When hydrogen at an interstitial site adjacent to substitutional tin on the hafnium site in baddeleyite-type HfO<sub>2</sub> (spin-polarized, total moment 1 μB at charge state -2 and 0 μB at charge state -3) is calculated with DD-r²SCAN (remark: one charge is never the lowest (negative U); the pair isn't bound at some charges), the configuration-coordinate difference ΔQ between the q = -2 and q = -3 equilibrium geometries is 3.24 amu^½ Å and the largest single-atom relaxation between charge states -2 and -3 is 0.44 Å. We ran HISS on substitutional niobium on the zirconium site in m-ZrO<sub>2</sub> (spin-polarized, total moment 1 μB at charge state 0 and 2 μB at charge state -1) and found that its configuration-coordinate difference ΔQ between the q = 0 and q = -1 equilibrium geometries is 1.36 amu^½ Å and its largest single-atom relaxation between charge states 0 and -1 is 0.12 Å. We ran DD-r²SCAN on substitutional titanium on the gallium site in zinc-blende GaSb [F-43m, No. 216] (spin-polarized, total moment 1 μB at charge state 0 and 2 μB at charge state -1) and found that its configuration-coordinate difference ΔQ between the q = 0 and q = -1 equilibrium geometries is 1.40 amu^½ Å and its largest single-atom relaxation between charge states 0 and -1 is 0.03 Å. When interstitial O near the interface of Al2SiO5 on GaN(0001) (1.3 Å into the amorphous Al2SiO5 from interface 2, the N face, (000-1), of GaN against Al2SiO5, bonded to 2 Al + 1 Si at charge +2, bonded to 3 Al at charge -2) is calculated with HSE06 (remark: one site in one model; includes a wider rearrangement of the stack; the defect moves or rebonds away from this site; its depth differs with its charge; this method missed its lab check; includes rebonding), the configuration-coordinate difference ΔQ between the 0 and -2 charge states is 22.5 amu^½ Å. We ran DD-r²SCAN on a vacant nitrogen site adjacent to substitutional aluminum on the silicon site in β-Si<sub>3</sub>N<sub>4</sub> (3-fold Si-coordinated N site, mean distance 1.73 Å, total magnetic moment 0 μB for q = 0 and 1 μB for q = -1) and found that its configuration-coordinate difference ΔQ between the q = 0 and q = -1 equilibrium geometries is 2.61 amu^½ Å and its largest single-atom relaxation between charge states 0 and -1 is 0.34 Å. When a substitutional carbon dopant adjacent to a substitutional bismuth dopant in diamond-cubic Ge (spin-polarized, total moment 0 μB at charge state +1 and 1 μB at charge state 0) is calculated with r2SCAN, the configuration-coordinate difference ΔQ between the q = +1 and q = 0 equilibrium geometries is 2.80 amu^½ Å and the largest single-atom relaxation between charge states +1 and 0 is 0.27 Å. When a Ga vacancy near the interface of HfO2 on GaN(0001) (1.6 Å into the GaN from interface 2, the N face, (000-1), of GaN against HfO2, at a site bonded to 4 N) is calculated with HSE06 (remark: one site in one model; includes a wider rearrangement of the stack; not converged with the cell's size; this method missed its lab check; includes rebonding), the configuration-coordinate difference ΔQ between the -1 and -3 charge states is 34.5 amu^½ Å. When a vacant oxygen site adjacent to substitutional tin on the gallium site in monoclinic Ga<sub>2</sub>O<sub>3</sub> (4 O around the Ga site (mean 1.84 Å) and 3 Ga around the O site (mean 1.91 Å), M = 1 μ_B for charge +2, 0 μ_B for charge +1, charge +2 in its metastable form) is calculated with HISS (remark: one charge is never the lowest (negative U); the pair isn't bound at some charges), the configuration-coordinate difference ΔQ between the q = +2 and q = +1 equilibrium geometries is 3.43 amu^½ Å and the largest single-atom relaxation between charge states +2 and +1 is 0.25 Å. When substitutional nitrogen on the oxygen site in rutile GeO<sub>2</sub> [P4<sub>2</sub>/mnm, No. 136] (net spin moment: 1 μB for charge +4, 0 μB for charge +3, metastable defect configuration for charge +3) is calculated with HSE06 (remark: it has rearranged away from the named sites; the same atoms are lower as another defect; one charge is never the lowest (negative U)), the configuration-coordinate difference ΔQ between the q = +4 and q = +3 equilibrium geometries is 2.42 amu^½ Å and the largest single-atom relaxation between charge states +4 and +3 is 0.22 Å. We ran HISS on substitutional vanadium on the zinc site in B4 ZnO (spin-polarized, total moment 1 μB at charge state +2 and 2 μB at charge state +1) and found that its configuration-coordinate difference ΔQ between the q = +2 and q = +1 equilibrium geometries is 1.73 amu^½ Å and its largest single-atom relaxation between charge states +2 and +1 is 0.12 Å. When a native oxygen interstitial adjacent to substitutional zirconium on the silicon site in alpha-quartz SiO<sub>2</sub> [P3<sub>2</sub>21, No. 154] (spin-polarized, total moment 0 μB at charge state 0 and 1 μB at charge state -1) is calculated with DD-r²SCAN, the configuration-coordinate difference ΔQ between the q = 0 and q = -1 equilibrium geometries is 4.61 amu^½ Å and the largest single-atom relaxation between charge states 0 and -1 is 0.58 Å. We ran HSE06 on substitutional tantalum on the gallium site in cubic GaAs (spin-polarized, total moment 0 μB at charge state +2 and 1 μB at charge state +1) and found that its configuration-coordinate difference ΔQ between the q = +2 and q = +1 equilibrium geometries is 1.37 amu^½ Å and its largest single-atom relaxation between charge states +2 and +1 is 0.04 Å. We ran r2SCAN on Cu on Ti's site in anatase TiO2 [I41/amd] (net spin 2 μB at charge -1 and 1 μB at charge -2) and found that its configuration-coordinate difference ΔQ between the q = -1 and q = -2 equilibrium geometries is 2.38 amu^½ Å and its largest single-atom relaxation between charge states -1 and -2 is 0.30 Å. We ran HSE06 on near-interface O vacancy in Al<sub>2</sub>O<sub>3</sub>/Ge(001) (depth 6.0 Å in a-Al<sub>2</sub>O<sub>3</sub> from interface 1, top Ge(001) face/Al<sub>2</sub>O<sub>3</sub>, site bound to 3 Al) (remark: one site in one model; one charge is only metastable; includes a wider rearrangement of the stack; this method missed its lab check; includes rebonding) and found that its configuration-coordinate difference ΔQ between the +1 and 0 charge states is 4.4 amu^½ Å. We ran HSE06 on substitutional ruthenium on the silicon site in 4H-SiC (h configuration on the Si sublattice, M(q = 0) = 0 μ_B, M(q = -1) = 1 μ_B) and found that its configuration-coordinate difference ΔQ between the q = 0 and q = -1 equilibrium geometries is 0.57 amu^½ Å and its largest single-atom relaxation between charge states 0 and -1 is 0.08 Å. When substitutional iron on the yttrium site in cubic Y<sub>2</sub>O<sub>3</sub> [Ia-3, No. 206] (6-fold O-coordinated Y site, mean distance 2.28 Å, total magnetic moment 5 μB for q = 0 and 4 μB for q = -1) is calculated with HISS, the configuration-coordinate difference ΔQ between the q = 0 and q = -1 equilibrium geometries is 1.91 amu^½ Å and the largest single-atom relaxation between charge states 0 and -1 is 0.18 Å. When Br on O's site in bixbyite In2O3 [Ia-3] (net spin 0 μB at charge +3 and 1 μB at charge +2) is calculated with HSE06, the configuration-coordinate difference ΔQ between the q = +3 and q = +2 equilibrium geometries is 5.54 amu^½ Å and the largest single-atom relaxation between charge states +3 and +2 is 0.34 Å. When substitutional technetium on the aluminum site in sapphire (Al<sub>2</sub>O<sub>3</sub>) (spin-polarized, total moment 2 μB at charge state 0 and 1 μB at charge state -1) is calculated with HISS, the configuration-coordinate difference ΔQ between the q = 0 and q = -1 equilibrium geometries is 1.02 amu^½ Å and the largest single-atom relaxation between charge states 0 and -1 is 0.09 Å. When Rh on Hf's site in HfZrO4 [Pc] (net spin 1 μB at charge -4 and 0 μB at charge -5, in a metastable form at charge -4) is calculated with DD-r²SCAN (remark: it has rearranged away from the named sites; one charge is never the lowest (negative U)), the configuration-coordinate difference ΔQ between the q = -4 and q = -5 equilibrium geometries is 3.43 amu^½ Å and the largest single-atom relaxation between charge states -4 and -5 is 0.27 Å. We ran HSE06 on interstitial oxygen near the interfaces of SiO<sub>2</sub> with the two polar faces of Al<sub>0.25</sub>Ga<sub>0.75</sub>N (0.5 Å into the amorphous SiO2 from interface 2, the N face, (000-1), of Al0.25Ga0.75N against SiO2, bonded to 1 Ga + 1 Si at charge +2, bonded to 1 Ga + 1 Si at charge -2) (remark: one site in one model; includes a wider rearrangement of the stack; the defect moves or rebonds away from this site; an unsure charge correction; its depth differs with its charge; this method missed its lab check; includes rebonding) and found that its configuration-coordinate difference ΔQ between the 0 and -2 charge states is 13.4 amu^½ Å. We ran r2SCAN on chlorine at an interstitial site adjacent to a substitutional arsenic dopant in c-Si (net spin moment: 1 μB for charge +1, 0 μB for charge 0, metastable defect configuration for charge 0) (remark: one charge is never the lowest (negative U)) and found that its configuration-coordinate difference ΔQ between the q = +1 and q = 0 equilibrium geometries is 7.73 amu^½ Å and its largest single-atom relaxation between charge states +1 and 0 is 1.12 Å. We ran DD-r²SCAN on substitutional platinum on the aluminum site in wurtzite AlN (spin-polarized, total moment 1 μB at charge state +2 and 2 μB at charge state +1) and found that its configuration-coordinate difference ΔQ between the q = +2 and q = +1 equilibrium geometries is 1.42 amu^½ Å and its largest single-atom relaxation between charge states +2 and +1 is 0.12 Å. We ran r2SCAN on substitutional manganese on the gallium site adjacent to substitutional calcium on the gallium site in wurtzite GaN [P6<sub>3</sub>mc, No. 186] (spin-polarized, total moment 4 μB at charge state -1 and 5 μB at charge state -2) (remark: the pair isn't bound at some charges) and found that its configuration-coordinate difference ΔQ between the q = -1 and q = -2 equilibrium geometries is 1.49 amu^½ Å and its largest single-atom relaxation between charge states -1 and -2 is 0.19 Å. When interstitial H near the orthorhombic HfO<sub>2</sub>(100)/amorphous SiO<sub>2</sub> interface (3.5 Å deep on the o-HfO<sub>2</sub> side of interface 1, +1 charge state bonded to 1 O, -1 charge state bonded to 3 Hf) is calculated with HSE06 (remark: one site in one model; this method missed its lab check; includes rebonding), the configuration-coordinate difference ΔQ between the +1 and -1 charge states is 8.1 amu^½ Å.